Simulation summary

Q: What does G0W0@ωB97X-D3(BJ)//ωB97X-D3(BJ) give for gaseous Au(PH3) (name: (phosphine)gold) (remark: not checked against measurements)?
A: The binding energy of occupied level 1 (counted from the highest, with levels of like energy grouped) is 6.5 eV, the binding energy of occupied level 2 (counted from the highest, with levels of like energy grouped) is 9.5 eV, the binding energy of occupied level 3 (counted from the highest, with levels of like energy grouped) is 9.9 eV, the binding energy of occupied level 4 (counted from the highest, with levels of like energy grouped) is 10.5 eV, the binding energy of occupied level 5 (counted from the highest, with levels of like energy grouped) is 10.8 eV and the binding energy of occupied level 6 (counted from the highest, with levels of like energy grouped) is 13.3 eV.

Q: What does G0W0@ωB97X-D3(BJ)//ωB97X-D3(BJ) give for gaseous S(OH)2 (name: dihydroxosulfur)?
A: The binding energy of occupied level 1 (counted from the highest, with levels of like energy grouped) is 9.4 eV, the binding energy of occupied level 2 (counted from the highest, with levels of like energy grouped) is 12.4 eV, the binding energy of occupied level 3 (counted from the highest, with levels of like energy grouped) is 12.6 eV, the binding energy of occupied level 4 (counted from the highest, with levels of like energy grouped) is 15.1 eV, the binding energy of occupied level 5 (counted from the highest, with levels of like energy grouped) is 15.6 eV and the binding energy of occupied level 6 (counted from the highest, with levels of like energy grouped) is 16.4 eV.

Task: estimate the G0W0@ωB97X-D3(BJ)//ωB97X-D3(BJ) result for gaseous CoOF (name: fluorooxocobalt) (remark: not checked against measurements).
Answer: binding energy of occupied level 1 (counted from the highest, with levels of like energy grouped) 12.2 eV, binding energy of occupied level 2 (counted from the highest, with levels of like energy grouped) 12.2 eV, binding energy of occupied level 3 (counted from the highest, with levels of like energy grouped) 12.5 eV, binding energy of occupied level 4 (counted from the highest, with levels of like energy grouped) 12.9 eV, binding energy of occupied level 5 (counted from the highest, with levels of like energy grouped) 14.1 eV and binding energy of occupied level 6 (counted from the highest, with levels of like energy grouped) 14.2 eV

Q: What does G0W0@ωB97X-D3(BJ)//ωB97X-D3(BJ) give for gaseous TeCl4 (name: tellurium tetrachloride)?
A: The binding energy of occupied level 1 (counted from the highest, with levels of like energy grouped) is 10.5 eV.

Task: estimate the G0W0@ωB97X-D3(BJ)//ωB97X-D3(BJ) result for gaseous InCl(NH3) (name: amminechloroindium).
Answer: binding energy of occupied level 1 (counted from the highest, with levels of like energy grouped) 8.7 eV

Task: estimate the G0W0@ωB97X-D3(BJ)//ωB97X-D3(BJ) result for gaseous TaF5(AsH3) (name: (arsine)pentafluorotantalum) (remark: not checked against measurements).
Answer: binding energy of occupied level 1 (counted from the highest, with levels of like energy grouped) 11.9 eV, binding energy of occupied level 2 (counted from the highest, with levels of like energy grouped) 14.2 eV, binding energy of occupied level 3 (counted from the highest, with levels of like energy grouped) 14.6 eV, binding energy of occupied level 4 (counted from the highest, with levels of like energy grouped) 14.8 eV, binding energy of occupied level 5 (counted from the highest, with levels of like energy grouped) 15.1 eV and binding energy of occupied level 6 (counted from the highest, with levels of like energy grouped) 15.5 eV

Task: estimate the G0W0@ωB97X-D3(BJ)//ωB97X-D3(BJ) result for gaseous MnCp (name: (cyclopentadienyl)manganese) (remark: not checked against measurements).
Answer: binding energy of occupied level 1 (counted from the highest, with levels of like energy grouped) 7.0 eV, binding energy of occupied level 2 (counted from the highest, with levels of like energy grouped) 8.5 eV, binding energy of occupied level 3 (counted from the highest, with levels of like energy grouped) 8.9 eV, binding energy of occupied level 4 (counted from the highest, with levels of like energy grouped) 12.1 eV, binding energy of occupied level 5 (counted from the highest, with levels of like energy grouped) 12.4 eV and binding energy of occupied level 6 (counted from the highest, with levels of like energy grouped) 12.5 eV

Q: What does G0W0@ωB97X-D3(BJ)//ωB97X-D3(BJ) give for gaseous MoCl3(PMe3)2 (name: trichlorobis(trimethylphosphine)molybdenum) (remark: not checked against measurements)?
A: The binding energy of occupied level 1 (counted from the highest, with levels of like energy grouped) is 7.0 eV, the binding energy of occupied level 2 (counted from the highest, with levels of like energy grouped) is 7.5 eV, the binding energy of occupied level 3 (counted from the highest, with levels of like energy grouped) is 8.0 eV, the binding energy of occupied level 4 (counted from the highest, with levels of like energy grouped) is 9.3 eV, the binding energy of occupied level 5 (counted from the highest, with levels of like energy grouped) is 9.4 eV and the binding energy of occupied level 6 (counted from the highest, with levels of like energy grouped) is 9.6 eV.

Q: What does G0W0@ωB97X-D3(BJ)//ωB97X-D3(BJ) give for gaseous Pt(PF3) (name: (trifluorophosphine)platinum) (remark: not checked against measurements)?
A: The binding energy of occupied level 1 (counted from the highest, with levels of like energy grouped) is 8.9 eV, the binding energy of occupied level 2 (counted from the highest, with levels of like energy grouped) is 9.0 eV, the binding energy of occupied level 3 (counted from the highest, with levels of like energy grouped) is 10.4 eV, the binding energy of occupied level 4 (counted from the highest, with levels of like energy grouped) is 14.5 eV, the binding energy of occupied level 5 (counted from the highest, with levels of like energy grouped) is 15.7 eV and the binding energy of occupied level 6 (counted from the highest, with levels of like energy grouped) is 16.2 eV.

Task: estimate the G0W0@ωB97X-D3(BJ)//ωB97X-D3(BJ) result for gaseous CuCp(NH3) (name: ammine(cyclopentadienyl)copper) (remark: not checked against measurements).
Answer: binding energy of occupied level 1 (counted from the highest, with levels of like energy grouped) 6.8 eV, binding energy of occupied level 2 (counted from the highest, with levels of like energy grouped) 8.2 eV, binding energy of occupied level 3 (counted from the highest, with levels of like energy grouped) 8.8 eV, binding energy of occupied level 4 (counted from the highest, with levels of like energy grouped) 9.3 eV, binding energy of occupied level 5 (counted from the highest, with levels of like energy grouped) 12.0 eV and binding energy of occupied level 6 (counted from the highest, with levels of like energy grouped) 12.3 eV

Task: estimate the G0W0@ωB97X-D3(BJ)//ωB97X-D3(BJ) result for gaseous SiI(NMe2)3 (name: tris(dimethylamino)iodosilane).
Answer: binding energy of occupied level 1 (counted from the highest, with levels of like energy grouped) 8.5 eV, binding energy of occupied level 2 (counted from the highest, with levels of like energy grouped) 8.6 eV, binding energy of occupied level 3 (counted from the highest, with levels of like energy grouped) 9.4 eV, binding energy of occupied level 4 (counted from the highest, with levels of like energy grouped) 11.4 eV, binding energy of occupied level 5 (counted from the highest, with levels of like energy grouped) 12.5 eV and binding energy of occupied level 6 (counted from the highest, with levels of like energy grouped) 13.2 eV

Task: estimate the G0W0@ωB97X-D3(BJ)//ωB97X-D3(BJ) result for gaseous WF5(NCO) (name: pentafluoro(isocyanato)tungsten) (remark: not checked against measurements).
Answer: binding energy of occupied level 1 (counted from the highest, with levels of like energy grouped) 12.6 eV, binding energy of occupied level 2 (counted from the highest, with levels of like energy grouped) 15.2 eV, binding energy of occupied level 3 (counted from the highest, with levels of like energy grouped) 15.8 eV, binding energy of occupied level 4 (counted from the highest, with levels of like energy grouped) 16.4 eV, binding energy of occupied level 5 (counted from the highest, with levels of like energy grouped) 16.8 eV and binding energy of occupied level 6 (counted from the highest, with levels of like energy grouped) 17.1 eV

Q: What does G0W0@ωB97X-D3(BJ)//ωB97X-D3(BJ) give for gaseous TaHF4 (name: tetrafluorohydridotantalum) (remark: not checked against measurements)?
A: The binding energy of occupied level 1 (counted from the highest, with levels of like energy grouped) is 12.9 eV, the binding energy of occupied level 2 (counted from the highest, with levels of like energy grouped) is 15.4 eV, the binding energy of occupied level 3 (counted from the highest, with levels of like energy grouped) is 15.7 eV, the binding energy of occupied level 4 (counted from the highest, with levels of like energy grouped) is 15.8 eV, the binding energy of occupied level 5 (counted from the highest, with levels of like energy grouped) is 16.2 eV and the binding energy of occupied level 6 (counted from the highest, with levels of like energy grouped) is 16.8 eV.

Task: estimate the G0W0@ωB97X-D3(BJ)//ωB97X-D3(BJ) result for gaseous Ni(OMe) (name: methoxonickel) (remark: not checked against measurements).
Answer: binding energy of occupied level 1 (counted from the highest, with levels of like energy grouped) 7.8 eV, binding energy of occupied level 2 (counted from the highest, with levels of like energy grouped) 8.6 eV, binding energy of occupied level 3 (counted from the highest, with levels of like energy grouped) 8.7 eV, binding energy of occupied level 4 (counted from the highest, with levels of like energy grouped) 9.0 eV, binding energy of occupied level 5 (counted from the highest, with levels of like energy grouped) 9.1 eV and binding energy of occupied level 6 (counted from the highest, with levels of like energy grouped) 9.3 eV

Q: What does G0W0@ωB97X-D3(BJ)//ωB97X-D3(BJ) give for gaseous NbFCl (name: chlorofluoroniobium) (remark: not checked against measurements)?
A: The binding energy of occupied level 1 (counted from the highest, with levels of like energy grouped) is 8.4 eV, the binding energy of occupied level 2 (counted from the highest, with levels of like energy grouped) is 8.9 eV, the binding energy of occupied level 3 (counted from the highest, with levels of like energy grouped) is 12.2 eV, the binding energy of occupied level 4 (counted from the highest, with levels of like energy grouped) is 12.8 eV, the binding energy of occupied level 5 (counted from the highest, with levels of like energy grouped) is 15.1 eV and the binding energy of occupied level 6 (counted from the highest, with levels of like energy grouped) is 15.9 eV.

Q: What does G0W0@ωB97X-D3(BJ)//ωB97X-D3(BJ) give for gaseous CoCl2(SMe2) (name: dichloro(dimethyl sulfide)cobalt) (remark: not checked against measurements)?
A: The binding energy of occupied level 1 (counted from the highest, with levels of like energy grouped) is 9.7 eV, the binding energy of occupied level 2 (counted from the highest, with levels of like energy grouped) is 9.8 eV, the binding energy of occupied level 3 (counted from the highest, with levels of like energy grouped) is 10.3 eV, the binding energy of occupied level 4 (counted from the highest, with levels of like energy grouped) is 10.5 eV, the binding energy of occupied level 5 (counted from the highest, with levels of like energy grouped) is 10.6 eV and the binding energy of occupied level 6 (counted from the highest, with levels of like energy grouped) is 10.8 eV.